At the r2SCAN with spin–orbit coupling level, mobile holes (h⁺) in Y3AlO6 (#148) shows a Seebeck coefficient α for a doping density of 1e+18/cm³ at 600 K of 772 μV K⁻¹, a Seebeck coefficient α for a doping density of 1e+19/cm³ at 600 K of 574 μV K⁻¹, a Seebeck coefficient α for a doping density of 1e+20/cm³ at 600 K of 376 μV K⁻¹ and a Seebeck coefficient α for a doping density of 1e+21/cm³ at 600 K of 182 μV K⁻¹.
According to r2SCAN with spin–orbit coupling, mobile holes (h⁺) in Ag2HgSiTe4 (#121) (remark: The undoped crystal's own electrons and holes change the coefficient by 10 μV/K or more up to 10¹⁸ per cm³ at 300 K, up to 10¹⁹ at 600 K and up to 10²⁰ at 900 K, and the second set's often at heavier doping and lower temperature too. Those values, of which some even have their sign reversed, hang on the gap, and on giving electrons and holes the same relaxation time. r2SCAN usually makes a gap too narrow. HSE06 gives these bands a gap of 0.48 eV) has a largest ratio of power factor to scattering time at 300 K with a thermopower of at least 100 μV/K in magnitude of 5.0 ×10¹⁰ W/(m K² s) and a largest ratio of power factor to scattering time at 600 K with a thermopower of at least 100 μV/K in magnitude of 25 ×10¹⁰ W/(m K² s).
At the r2SCAN+U level, Mg5NiO6 (C2/m) shows a gravimetric heat capacity at constant volume (298 K) of 0.806 kJ/(kg K).
At the r2SCAN meta-GGA level, Er6Cu16Al7 (#225) shows an intrinsic resistivity at 300 K of 58.0 micro-ohm cm.